Cr3AlB4 (Pmmm), -1.5% uniaxial strain along [010] | SevenNet-l3i5 (machine-learned potential) | energy relative to the unstrained structure 1.920 meV atom⁻¹ | applied uniaxial stress (σ > 0 for tension) -4.671 GPa
Cu2ZnSnS4 (I-4), +0.8% biaxial strain in the (001) plane | DFT-PBEsol | energy relative to the unstrained structure 0.565 meV atom⁻¹ | average in-plane stress (tensile positive) 0.661 GPa
Ti2N2O (Cmc21), -0.75% biaxial strain in the (010) plane | SevenNet-l3i5 (machine-learned potential) | energy relative to the unstrained structure 0.690 meV atom⁻¹ | average in-plane stress (tensile positive) -0.850 GPa
SnSiGe2 (P3m1), -3% uniaxial strain along [1-100] | DFT-PBE | energy relative to the unstrained structure 6.972 meV atom⁻¹ | applied uniaxial stress (σ > 0 for tension) -2.808 GPa
Zn2SSe (P-4m2), +0.75% biaxial strain in the (001) plane | rVV10 | energy relative to the unstrained structure 0.559 meV atom⁻¹ | average in-plane stress (tensile positive) 0.560 GPa
ZnCdSeTe (R3m), +1.2% biaxial strain in the (10-10) plane | DFT (LDA) | energy relative to the unstrained structure 2.035 meV atom⁻¹ | average in-plane stress (tensile positive) 1.013 GPa
SnVSe4, free-standing 2D crystal, -1% uniaxial strain along a shortest lattice vector | PET-OMat-S (machine-learned potential) | energy relative to the unstrained structure 0.539 meV atom⁻¹ | uniaxial stress as force per unit width (positive for tension) -0.438 N/m
MoS2, free-standing 2D crystal, -1.6% uniaxial strain in its plane, at right angles to a shortest lattice vector | non-SCC DFTB+LJ (tight binding) | energy relative to the unstrained structure 3.477 meV atom⁻¹ | uniaxial stress as force per unit width (positive for tension) -2.118 N/m
HfSSe, free-standing 2D crystal, -1% biaxial strain in its plane | PET-MAD-S 1.6 (machine-learned potential) | energy relative to the unstrained structure 2.188 meV atom⁻¹ | avg. in-plane σ_2D (tension > 0) -0.898 N/m
AlIn4P2Sb3 (R3m), +2.25% biaxial strain in the (0001) plane, other dimensions held | DFT (LDA) | energy relative to the unstrained structure 11.20 meV atom⁻¹ | average in-plane stress (tensile positive) 2.611 GPa
zinc-blende GaP (F-43m), +2.4% biaxial strain in the (001) plane | r2SCAN+D3(BJ) | energy relative to the unstrained structure 10.36 meV atom⁻¹ | average in-plane stress (tensile positive) 3.359 GPa
Zr3CN2 (Immm), +1.2% shear strain between [001] and [010] | MACE-MPA-0 (machine-learned potential) | energy relative to the unstrained structure 0.842 meV atom⁻¹ | shear stress τ 1.800 GPa
Pt2AuAg (P2/m), +5.4% shear strain between [010] and [001] | EAM (force field) | energy relative to the unstrained structure 7.458 meV atom⁻¹ | shear stress τ 2.815 GPa
AlGa3Sb4 (P3m1), +0.75% shear strain between [1-100] and [11-20] | PBE+D3(BJ) | energy relative to the unstrained structure 0.162 meV atom⁻¹ | shear stress τ 0.228 GPa
VTa3O10 (Pm), +0.75% biaxial strain in the (100) plane | DFT-r2SCAN | energy relative to the unstrained structure 2.090 meV atom⁻¹ | average in-plane stress (tensile positive) 3.279 GPa
Sn3GeO8 (C2/m), +3% biaxial strain in the (001) plane | DFT-PBEsol (remark: doubtful) | energy relative to the unstrained structure 16.61 meV atom⁻¹
BN (Fmm2), +1% uniaxial strain along [010] | GFN1-xTB (tight binding) | energy relative to the unstrained structure 0.030 meV atom⁻¹ | applied uniaxial stress (σ > 0 for tension) 0.097 GPa
HfZrC2 (R-3m), -1.5% biaxial strain in the (0001) plane, other dimensions held | PET-OMAD-S (machine-learned potential) | energy relative to the unstrained structure 9.178 meV atom⁻¹ | average in-plane stress (tensile positive) -8.175 GPa
Zn2CdTe3 (I-4m2), +4.5% shear strain between [001] and [110] | PET-MAD-S 1.6 (machine-learned potential) | energy relative to the unstrained structure 4.797 meV atom⁻¹ | shear stress τ 1.112 GPa
HgCd3Te4 (P-43m), +2% biaxial strain in the (001) plane, other dimensions held | DFT (LDA) | energy relative to the unstrained structure 7.692 meV atom⁻¹ | average in-plane stress (tensile positive) 1.818 GPa
Sn3Ge3N8 (P-6), -1% uniaxial strain along [1-100] | DFT-PBEsol | energy relative to the unstrained structure 0.571 meV atom⁻¹ | applied uniaxial stress (σ > 0 for tension) -1.158 GPa
CuNiTi (I4mm), +2% uniaxial strain along [110], other dimensions held | EAM (force field) (remark: doubtful: it relaxed to a cell whose proportions differ from the given one's by over 8%) | energy relative to the unstrained structure 3.636 meV atom⁻¹ | applied uniaxial stress (σ > 0 for tension) 4.160 GPa
CdI2-type MgI2 (P-3m1), +0.8% biaxial strain in the (0001) plane | r2SCAN+rVV10 | energy relative to the unstrained structure 0.804 meV atom⁻¹ | average in-plane stress (tensile positive) 0.484 GPa
Zn4S3Se (P3m1), +3.6% shear strain between [0001] and [1-100] | Stillinger-Weber (force field) | energy relative to the unstrained structure 2.388 meV atom⁻¹ | shear stress τ 1.081 GPa
Li2H6SeSO10 (P1), +1.6% biaxial strain in the (010) plane, other dimensions held | MACE-MPA-0 (machine-learned potential) | energy relative to the unstrained structure 1.014 meV atom⁻¹ | average in-plane stress (tensile positive) 0.886 GPa
RuFe2Pd (P4/mmm), +0.75% biaxial strain in the (100) plane | MACE-MPA-0 (machine-learned potential) (remark: not the ground state) | energy relative to the unstrained structure 0.283 meV atom⁻¹ | average in-plane stress (tensile positive) 0.481 GPa
SiGe5N8 (Pm), +3% biaxial strain in the (001) plane, other dimensions held | PET-OMAD-S (machine-learned potential) | energy relative to the unstrained structure 29.01 meV atom⁻¹ | average in-plane stress (tensile positive) 12.07 GPa
Ti3ZrSi8 (C222), -2% uniaxial strain along [100] | PET-OMat-S (machine-learned potential) | energy relative to the unstrained structure 4.631 meV atom⁻¹ | applied uniaxial stress (σ > 0 for tension) -5.153 GPa
Ca6SnGeO2 (P4/mmm), +2.4% biaxial strain in the (001) plane, other dimensions held | PBE+D3(BJ) | energy relative to the unstrained structure 10.71 meV atom⁻¹ | average in-plane stress (tensile positive) 3.241 GPa
Bi2Se (P-3m1), -2.4% biaxial strain in the (10-10) plane | DFT-PBEsol | energy relative to the unstrained structure 5.062 meV atom⁻¹ | average in-plane stress (tensile positive) -0.209 GPa
SiSn (Imm2), +2.4% biaxial strain in the (001) plane | MACE-MPA-0+D3(BJ) (machine-learned potential) | energy relative to the unstrained structure 6.133 meV atom⁻¹ | average in-plane stress (tensile positive) 1.494 GPa
TaNbAsP (Cm), -2.25% biaxial strain in the (010) plane, other dimensions held | SevenNet-l3i5 (machine-learned potential) | energy relative to the unstrained structure 22.39 meV atom⁻¹ | average in-plane stress (tensile positive) -9.728 GPa